Calculated properties

* 2H-LiNbS2, -3.6% strain along the [11-20] axis, no transverse cell relaxation: CHGNet 0.3.0 (machine-learned potential) (remark: without LO-TO splitting) top zone-centre optical mode 377 cm⁻¹